DFT results

| formula | case | method | remark | result |
|---|---|---|---|---|
| amorphous Al2O3 surface at a coverage of 7.2 F atoms per nm² | surface Al atom (bonded to F and 4 O, and to O of the adsorbate; 1.7 Å below the adsorbate-free surface's top heavy atom) beside intact adsorbed H2O, coverage 0.90 per nm² | r²SCAN ΔSCF on r²SCAN+rVV10 geometries | its lab check passed, but had no case like this; one small patch, and a learned potential made the glass; the surface is metastable, as it has a lower form; its calibration, in a metal, may not carry over; a bond of the surface opens | E_B(Al 2p3/2) (adsorbate-free surface E_vac = 0, calibrated to one experimental line) 81.93 eV |
| clean NiAl(110) | surface Al atom (bonded to 6 Ni and 4 Al, and to S of the adsorbate; level with the adsorbate-free surface's top heavy atom; one of 2 alike) beside reacted COS (split into CO (on Ni) and S (on Al and Ni)), coverage 1.08 per nm² | RPBE ΔSCF on r²SCAN+rVV10 geometries | its lab check passed, but had no case like this; its calibration, in a metal, may not carry over; other products may be lower | Al 2p3/2 core-level binding energy (CLBE, Fermi-level reference, aligned to one measured peak) 72.82 eV |